Relaxed structures from a DFT study of the reaction CH3CH(CH3)OH* → CH3CH(CH3)O* + H* on Mo(110) precovered with 10.7 O per nm²

They can include metastable forms and reference structures, such as a clean host or a free molecule. Learned potentials proposed many of the starting structures, and made any amorphous part.

A slab (Mo64O12), relaxed in rev-vdW-DF2 with the first 32 atoms held:
76
Lattice="10.9074 0 0 -3.6358 10.2836 0 0 0 25" pbc="T T F"
Mo 0 0 6
Mo 2.727 0 6
Mo 5.454 0 6
Mo 8.181 0 6
Mo -0.909 2.571 6
Mo 1.818 2.571 6
Mo 4.545 2.571 6
Mo 7.272 2.571 6
Mo -1.818 5.142 6
Mo 0.909 5.142 6
Mo 3.636 5.142 6
Mo 6.363 5.142 6
Mo -2.727 7.713 6
Mo 0 7.713 6
Mo 2.727 7.713 6
Mo 5.454 7.713 6
Mo 0.909 1.285 8.226
Mo 3.636 1.285 8.226
Mo 6.363 1.285 8.226
Mo 9.089 1.285 8.226
Mo 0 3.856 8.226
Mo 2.727 3.856 8.226
Mo 5.454 3.856 8.226
Mo 8.181 3.856 8.226
Mo -0.909 6.427 8.226
Mo 1.818 6.427 8.226
Mo 4.545 6.427 8.226
Mo 7.272 6.427 8.226
Mo -1.818 8.998 8.226
Mo 0.909 8.998 8.226
Mo 3.636 8.998 8.226
Mo 6.363 8.998 8.226
Mo 5.469 0.004 10.425
Mo 3.665 5.125 10.421
Mo 2.733 7.697 10.435
Mo -0.885 2.548 10.487
Mo 1.856 2.558 10.497
Mo 4.557 2.571 10.46
Mo 7.276 2.565 10.483
Mo -1.814 5.135 10.468
Mo 0.925 5.147 10.459
Mo 6.367 5.13 10.471
Mo -2.691 7.683 10.488
Mo 0.021 7.711 10.472
Mo 5.464 7.69 10.487
Mo -3.596 10.253 10.496
Mo -0.867 10.272 10.473
Mo 4.562 10.261 10.487
Mo 0.011 3.74 12.64
Mo 1.905 6.351 12.575
Mo 1.059 8.951 12.632
Mo 1.016 1.121 12.746
Mo 3.798 1.193 12.716
Mo 9.195 1.242 12.742
Mo 6.428 1.311 12.652
Mo 2.699 3.836 12.679
Mo 8.209 3.785 12.723
Mo 5.42 3.9 12.749
Mo 7.354 6.368 12.712
Mo 4.544 6.493 12.674
Mo -1.717 8.891 12.748
Mo 6.496 8.955 12.736
Mo 3.675 9.078 12.662
Mo -0.836 6.216 12.79
O 1.341 2.841 13.834
O 0.471 7.391 13.783
O 4.969 8.119 13.848
O 2.437 0.187 13.896
O 10.49 0.304 13.946
O 7.703 0.375 13.88
O 4.032 2.871 13.855
O 6.757 2.903 13.884
O 9.56 2.895 13.904
O 8.672 5.427 13.93
O 5.833 5.556 13.877
O 7.82 8 13.918
